First-principles data

compound	symmetry	theory	result
YbPdAl₂	Cmcm	r2SCAN meta-GGA	ρλ figure of merit along the worst transport axis 14.2 ×10⁻¹⁶ Ω m²
La₂Fe₂Al	P4/mbm	r2SCAN meta-GGA	⟨V_Bader⟩(La) 23.6 Å³; ⟨V_Bader⟩(Fe) 20.4 Å³; ⟨V_Bader⟩(Al) 24.1 Å³
PaCu₄Si₃	P4/mmm	r2SCAN meta-GGA	silicon 3p occupation number per atom 3.1; Si 3p-band center vs. EF (occupied states) -3.78 eV
VCoB₃	Cmcm	r2SCAN meta-GGA	modulus of the cobalt nuclear quadrupole coupling e²Qq/h 12.3 MHz; highest NQR transition frequency for Co 2.59 MHz
CaTiIrO₆	P-31c	r²SCAN shifted to the HSE06 gap	n∞ 2.46; ε∞ 6.07; index of refraction at 589 nm 3.07; zero-frequency electronic birefringence Δn(0) 0.356; double refraction for 589 nm light 0.852; direct absorption onset at α = 1 μm⁻¹ 2.11 eV
InGaWO₆	P-31c	r2SCAN meta-GGA	average Bader charge of In 2.08 e; average Bader charge of Ga 2.04 e; average Bader charge of W 3.17 e; average Bader charge of O -1.21 e
Ba₂GaSbO	P2₁/m	r²SCAN+rVV10	me*[010] 0.14 m_e; conduction-band effective mass at 18° from [10−1] 0.22 m_e; conduction-band effective mass at 4° from [101] 1.0 m_e
Sc5NbRu6	Immm	r2SCAN meta-GGA	imaginary dielectric function ε2 (interband only) at 3 eV 18; imaginary dielectric function ε2 (interband only) at 5 eV 14